DFT results

Crystal; Space group; Case; Theory; Remark; Result
theta-Al₂O₃; -; point defect V(O), charge +1, spin 1/2, on the O site with 3 Al at a mean 1.83 Å, about Cs symmetry, nucleus: O with 3 Al at 1.75 to 1.89 Å, 3.18 Å from the atom with the most spin, mean of 2 alike; HSE; this charge is never the stable one; "¹⁷O A_iso -10.6 MHz; ¹⁷O anisotropic hfi parameter (A∥ − a)/2 -2.28 MHz; oxygen-17 quadrupole coupling constant (QCC) 2.72 MHz; asymmetry of the EFG tensor 0.20; N↑ − N↓ in the atom's Voronoi cell 0.026 electrons; integrated s spin density inside the atomic PAW sphere 0.001 electrons"
bare WC(0001), ending in W versus methylated amorphous SiO2 (a model of SiOCH), with 2.8 Si-CH3 and 1.4 OH per nm²; -; initial uptake of bis(ethylcyclopentadienyl)ruthenium with no inhibitor, precursor partial pressure 10 Pa; transition-state theory on r²SCAN+rVV10 (no better than guessing on published processes); "this method missed its lab check on sticking probabilities; first steps on ideal surfaces, not a film's selectivity; one patch of a glass that a learned potential made; the limits are for a further step that takes 1 s or no time; the slab may have a lower form; this approach missed its lab check on selectivity; uptake on SiOCH may be too high; uptake on WC(0001) may be too high"; "lower bound of log10 of the WC(0001)-to-SiOCH uptake-rate ratio at 150 °C 18.8; upper bound of the log10 uptake-rate ratio of WC(0001) to SiOCH at 150 °C 22.8"
w-Al₀.₈₃Sc₀.₁₇N:Ga with Ga at 16.7% of cation sites; -; unstressed single-domain crystal, disorder represented by a single Al₃₂Sc₈Ga₈N₄₈ quasirandom cell; DFT-LDA; the same calculation in r2SCAN+rVV10 missed its lab check; "piezoelectric coefficient d33 10.4 pm/V; piezoelectric coefficient d31 -4.2 pm/V; piezoelectric coefficient d15 -3.4 pm/V; effective piezoelectric coefficient d33,f of a clamped film along c 6.68 pm/V"
rearranged form of amorphous Si3N4 with NH2 and NH; -; recoil ejection of Si(NH2) from the surface, kick along the outward normal to the group Si(NH2) as a whole, which has 3 Si-N bonds to the surface and whose Si lies 2.25 Å below the highest atom, 1.16 nm² cell at 0 K, one trajectory after a recoil of 15.18 eV; r²SCAN molecular dynamics; a learned potential made the glass; "maximum restoring force on Si(NH₂) 9.87 eV/Å; increase in Si(NH₂) height at maximum force F_max 0.980 Å; angle between the Si(NH)(NH₂) velocity and the surface normal at the moment of escape 59 deg; tangential translational energy of the Si(NH)(NH₂) fragment as it breaks free of the surface 1.01 eV; kinetic energy of the Si(NH)(NH₂) group about its centre of mass as it comes free 0.67 eV; total kinetic energy of the slab atoms at the moment the Si(NH)(NH₂) comes clear 1.93 eV"
4H-SiC; P63mc; S on C's site, in its lowest form at each charge; HSE; not checked against measurements; "minimum principal component of the elastic dipole tensor for q = 0 (positive = expansive) 14.0 eV; median of the three elastic dipole tensor eigenvalues for the defect with charge 0 (positive when the crystal tends to expand) 14.8 eV; largest principal value of the elastic dipole tensor in charge state 0 (positive for lattice expansion) 19.6 eV"
Nb-doped SnO₂ (P42/mnm, 4.17% of Sn sites substituted, 1.1×10²¹ cm⁻³); -; non-SOC calculation, ordered array of neutral impurities, host at its undoped r2SCAN lattice constants; LAK on r²SCAN geometries; "not checked against measurements; dopant states pin the Fermi level, so the carrier count is an estimate"; rms electron–impurity matrix element times supercell volume at momentum transfer 0.65 Å⁻¹, 1.50 eV from the band edge 63 eV Å³
α-quartz SiO₂; P3₂21; Ge(Si)–C(O) pair, charge -1, spin 1/2, about C1 symmetry, nucleus: Ge with 3 O at 1.78 Å and 1 C at 1.82 Å, part of the defect, 1.82 Å from the atom with the most spin; HSE; -; "⁷³Ge quadrupolar coupling constant 76.2 MHz; asymmetry of the EFG tensor 0.22; N↑ − N↓ in the atom's Voronoi cell 0.034 electrons; integrated s spin density inside the atomic PAW sphere -0.008 electrons; atomic p spin population ρp (PAW sphere) 0.004 electrons; d-orbital spin population in the atom's PAW sphere 0.016 electrons"
amorphous Ga2O3; -; "Ga atom (bonded to 4 O; 3.73 Å from the defect) at an O vacancy holding two H (charge 0; as two H on metals; the missing O was bonded to 3 Ga; nearest metals Ga at 1.8 Å, Ga at 1.8 Å, Ga at 2.5 Å, Ga at 3.1 Å and Ga at 3.5 Å)"; LAK on r²SCAN geometries; "such values missed their lab check; a learned potential made the glass"; C_Q(⁷¹Ga) 31.8 MHz
Cu monomer on a monolayer of Ru strained pseudomorphically to Mo(110); -; -; transition-state theory on r²SCAN+rVV10; "not checked against measurements; the added element's arrangement is assumed; the prefactor is assumed, and may be tenfold off"; "rate constant kex(25 °C) per path for exchange with a surface atom 0.094 s⁻¹; rate constant kex(100 °C) per path for exchange with a surface atom 51 s⁻¹; rate constant kex(250 °C) per path for exchange with a surface atom 67000 s⁻¹; rate constant kex(400 °C) per path for exchange with a surface atom 3.6e+06 s⁻¹"
a shorted capacitor of tetragonal (P4mm) BaTiO3 (001) between SrO-ended SrRuO3(001) electrodes; -; 17 cation planes thick, ending in TiO2, cubic perovskite SrRuO3 strained to fit the film, abrupt single-domain model, with Zr in place of all the outermost cations at its top interface, polarized toward the top interface, planes counted from the interface that the polarization points away from; r²SCAN+rVV10; not checked against measurements; "mean cation Bader charge q_Bader in cation plane 7 2.30 e; mean cation Bader charge q_Bader in cation plane 8 1.56 e; mean cation Bader charge q_Bader in cation plane 9 2.30 e; mean cation Bader charge q_Bader in cation plane 10 1.56 e; mean cation Bader charge q_Bader in cation plane 11 2.30 e; mean cation Bader charge q_Bader in cation plane 12 1.56 e"
gaseous InMe(SH); -; name: methyl(sulfanyl)indium; ωB97M-V//ωB97X-D3(BJ); -; "indium 5p content of the orbital vacated by vertical electron removal 30 %; indium 5s content of the orbital vacated by vertical electron removal 30 %; sulfur 3p content of the orbital vacated by vertical electron removal 15 %; carbon 2p content of the orbital vacated by vertical electron removal 14 %; proportion of the orbital vacated on vertical ionisation lying outside the occupied shells of the free atoms 7 %; RMS radius of the vertically ionized orbital 2.1 Å"
amorphous GaZnO_x (Ga/Zn = 2/1); -; "O atom (neighbours Ga at 1.77 Å (which has 3 O), Zn at 1.96 Å (5 O), Zn at 1.99 Å (4 O); 2.62 Å from the defect) at an O vacancy holding two H (charge +1; as two H on metals; the missing O was bonded to 2 Ga and 1 Zn; nearest metals Zn at 1.8 Å, Ga at 1.9 Å, Ga at 2.2 Å, Ga at 3.0 Å and Ga at 3.3 Å)"; HSE06 on r²SCAN geometries; "a learned potential made the glass; the structure isn't a minimum in HSE06; this form is never the stable one in HSE06"; "local s spin magnetization inside the PAW sphere 0.002 electrons; p-electron spin moment of the atom within its PAW sphere 0.075 electrons"